{"compound": "V", "space_group": "Im-3m", "system": "(0001) surface, 10.6 Å film", "method": "LDA", "remark": "doubtful: it includes the strain energy of another functional's geometry", "surface energy [J/m2]": 2.97, "lab value": "V (bcc, Im-3m): mean surface energy 2.5 J/m²"}
{"compound": "CoTa8 (110)", "space_group": "#139", "system": "20.3 Å slab", "method": "PBEsol", "surface energy [J/m2]": 2.73}
{"compound": "stannite HgCu2GeTe4 (100)", "system": "12.3 Å slab", "method": "SevenNet-l3i5 (machine-learned potential)", "surface energy [J/m2]": 0.34}
{"compound": "In3TiZr4 (100)", "space_group": "#139", "system": "10.8 Å slab", "method": "r2SCAN+SOC", "remark": "doubtful: it includes the strain energy of another functional's geometry", "surface energy [J/m2]": 1.47}
{"compound": "Ir2Mo (001)", "space_group": "#141", "system": "11.5 Å slab", "method": "SCAN+rVV10", "remark": "doubtful: it includes the strain energy of another functional's geometry", "surface energy [J/m2]": 3.91}
{"compound": "ZrPdSn", "space_group": "P63/mmc", "system": "(11-20) surface, 9.3 Å film", "method": "vdW-DF", "remark": "doubtful: it includes the strain energy of another functional's geometry", "surface energy [J/m2]": 1.16}
{"compound": "SnS", "space_group": "I4/m", "system": "(100) surface, 5.5 Å film", "method": "r2SCAN+rVV10", "surface energy [J/m2]": 0.18}
{"compound": "ordered Mg0.5Hg0.5Se (010)", "space_group": "#8", "system": "10.7 Å slab", "method": "r2SCAN", "surface energy [J/m2]": 0.36}